compound  symmetry  method  net magnetic moment μ [μB per atom]
BaW3O9  Pmma  r2SCAN+U  0.00